First-principles data

HSE06 hybrid DFT predicts that Al2ScYO6 (Pmc21) has a bulk modulus in HSE06 of 220 GPa, a shear modulus in HSE06 of 125 GPa and a Young's modulus in HSE06 of 315 GPa.

r2SCAN meta-GGA predicts that InSc2 (P63/mmc) has a volume of 23 Å³ per atom.

r2SCAN meta-GGA predicts that RhZn2O4 (Imma) (non-spin-polarized) has a volume of 11 Å³ per atom.

r2SCAN meta-GGA gives TiCa3OS4 (P1) a volume of 21 Å³ per atom.